quartz-type GeO2, interstitial Cl (Cl_i) diffusion, path: the lowest for long-range travel along one line, charge -1
functional: HSE
remark: a rival form or path lies close; not checked against measurements
pressure derivative of the migration barrier, dE_m/dP: 1.4 Å^3
dE_m/dε for in-plane biaxial strain, (001) plane (ε > 0 in tension): -4 meV/%
minimum strain derivative of the migration barrier over orientations, uniaxial stress along [100] (tensile strain positive): -17 meV/%
max. dE_m/dε over orientations (uniaxial stress ∥ [100], tensile ε > 0): 17 meV/%

rock salt AlN with Mg on 16.7% of the cation sites and Sn on 16.7% of the cation sites, stress-free, one quasi-random Al32Mg8Sn8N48 cell
functional: r2SCAN+rVV10
volume/cation: 18.36 Å^3

MoC (P-6m2, No. 187), Ga diffusion by exchange with a vacancy, on the C sublattice, in a pair with one C vacancy
functional: RPBE on r2SCAN geometries
remark: not checked against measurements
vacancy–solute binding energy, positive for attraction: 0.32 eV

H-terminated Si(111) (one H per surface Si atom), etch step (*Si)GeF3 → *SiF + GeF2(g) (GeF2 leaving), A_cell = 1.15 nm²
functional: rev-vdW-DF2//r2SCAN+rVV10
remark: r2SCAN+rVV10 missed its lab check on desorption
ΔE_rxn (to separated products): 0.16 eV

formation of RhH(Me-amd)I(CO) from Rh(Me-amd)(CO) and HI by gas-phase oxidative addition, Me-amd: N,N'-dimethylacetamidinate
functional: r2SCAN-D4//ωB97X-D3(BJ)
remark: the same calculation in ωB97M-V missed its lab check on transition metals' reaction enthalpies
ΔrH(298 K): -198.1 kJ mol⁻¹

amorphous InGaZnO_x (In/Ga/Zn molar ratio 1/4/1), O atom (bonded to 1 In, 1 Ga and 1 Zn; 1.69 Å from the defect) at interstitial H (charge +1; as a hydroxyl; nearest metals Ga at 2.2 Å, Zn at 2.4 Å, Ga at 2.7 Å, In at 2.8 Å and In at 2.9 Å)
functional: r²SCAN
remark: not checked against measurements; a learned potential made the glass; without the cell's charged background, about 0.2 eV higher per unit of positive charge; with the core hole its sign may differ
O 1s BE shift (initial state only) vs. mean O BE of the defect-free film: 0.02 eV
O 1s binding energy shift without final-state effects, relative to the same atom in the absence of the defect: 0.43 eV

MgZnO2 (Pmc21, No. 26), Er_Mg defect, ordered alloy, chemical potentials referenced to the elemental phases
functional: rev-vdW-DF2 with HSE06 band edges
remark: the guest's 4f shell is frozen; not checked against measurements
E_form (EF at midgap): -1.97 eV
equilibrium charge state for a mid-gap Fermi level: 1 e

alpha-TeO2 (P41212, No. 92), Ba_Te defect, under the most favourable growth conditions for the dopant, Δμ_Ba = -6.57 eV and Δμ_Te = -0.97 eV relative to the elemental phases
functional: r2SCAN with HSE06 band edges
remark: not checked against measurements
E_f(q = 0, EF = E_VBM): 2.84 eV
E_f(q = -1, EF = E_VBM): 4.43 eV
E_f(q = -2, EF = E_VBM): 5.59 eV
E_form (EF at midgap): 1.43 eV

Ti5Si3 (P63/mcm), interstitial He, most stable site, He next to 3 Ti
functional: r²SCAN
net Bader charge of helium: -0.18 e
volume of the He atom's Bader basin: 5.0 Å^3

amorphous In-Zn-O with In:Zn = 1:5, O atom (bonded to 2 In and 2 Zn; 3.67 Å from the defect) at an O vacancy (charge 0; the missing O was bonded to 1 In and 3 Zn; nearest metals Zn at 1.7 Å, In at 1.8 Å, Zn at 2.1 Å, Zn at 2.2 Å and Zn at 3.2 Å)
functional: HSE06 on r2SCAN geometries
remark: such values missed their lab check; a learned potential made the glass; includes a lasting rearrangement of the glass
nuclear quadrupole coupling constant C_Q of ¹⁷O: 3.81 MHz

polar orthorhombic (Pca21) Hf0.5Zr0.5O2 with Mg on 6.25% of the cation sites and Ta on 12.5% of the cation sites, stress-free, one quasi-random Hf13Zr13Ta4Mg2O64 cell, uniform polarization reversal with the polar and spacer layers swapping roles
functional: r2SCAN+rVV10
remark: this method missed its lab check; another path to the same state is lower; real films switch at far lower fields
homogeneous-switching coercive field from the path's steepest slope, forward: 11.8 MV/cm
intrinsic coercive field from max. dE/dP along the path, backward switching: 11.1 MV/cm

initially bare monoclinic HfO2(-111), then modified (added HF: 0.8 per nm²), recoil ejection of HfF from the surface, kick along the outward normal to the group HfF as a whole with ligands that it shared with its neighbours, which has 6 Hf-O and 1 F-Hf bonds to the surface and whose Hf lies 1.71 Å below the highest atom, 1.31 nm² cell at 0 K
functional: r²SCAN
mean Bader charge on the bonded O neighbors before the kick: -1.30 e

surface reaction BH3_ads → BH2_ads + H_ads on Mo(110) with 10.7 × 10¹⁴ cm⁻² of preadsorbed O, slab cell with a surface area of 1.12 nm²
functional: optB88-vdW//rev-vdW-DF2
remark: the same calculation in rev-vdW-DF2 missed its lab check on clean surfaces' barriers; the layer has a lower arrangement that the search missed; the layer rearranges into a higher form than its reference, and a lower one may exist
difference in gas-referenced transition-state energy between the covered and clean surfaces (covered − clean): 0.57 eV

AlN, B_Al–Y_Al complex, charge 0, atom: Y with 5 N at 2.15 to 2.68 Å, part of the defect
functional: r²SCAN
net Bader charge on Y in the ground state: 1.98 e

amorphous InGaZnO_x (In/Ga/Zn molar ratio 2/1/3), O atom (bonded to 4 Zn; 3.42 Å from the defect) at an O vacancy (charge +2; the missing O was bonded to 2 In and 2 Zn; nearest metals In at 2.3 Å, In at 2.6 Å, Zn at 2.7 Å, Zn at 3.0 Å and Zn at 3.1 Å)
functional: r²SCAN
remark: such values missed their lab check; a learned potential made the glass
nuclear quadrupole coupling constant C_Q of ¹⁷O: -2.29 MHz
EFG asymmetry parameter η: 0.52

otherwise clean InAs(001)-β2(2×4), reaction C2H5* → C2H5(g) (desorption of a radical) at a surface As atom, a neighbouring As bears nothing, the dimer is a top one, 2.96 nm² cell
functional: r2SCAN+rVV10
r_As-C of the bond to be broken, before breaking: 1.98 Å